First-principles data

PBEsol with the coupling to phonons run on Nb6GaC4 [Cmcm] finished: electronic heat capacity coefficient γel = 14.55 mJ/(mol K²)
r2SCAN run on orthorhombic Sn3Ca2Li2 [Cmcm] finished: magnetic moment per atom = 0.00 μB/atom
r2SCAN, with independent particles run on YPt2Si [Pnma] finished: k (film, λ = 365 nm) = 2.25, film refractive index at 365 nm = 2.52
r2SCAN run on Th3CoPd2 [P21/m] finished: calculated Eg = 0.00 eV
r2SCAN+rVV10 run on (10-1) monoclinic Tb3Sb2Te surface [C2/c] finished: surface energy per unit area = 0.71 J m⁻²
r2SCAN run on cubic Ru3HoC [Pm-3m] finished: elastic shear modulus = 140 GPa, Young's modulus = 351 GPa
PBEsol run on (11-23) rhombohedral Ti3N2 surface [R-3c] finished: surface energy per unit area = 2.42 J m⁻²
r2SCAN run on tetragonal AlCu2BSe4 [I-4] finished: volumetric mass density = 5.20 g/cm^3, energy above the convex hull of competing phases = 35 meV atom⁻¹, cohesion energy = 3.92 eV atom⁻¹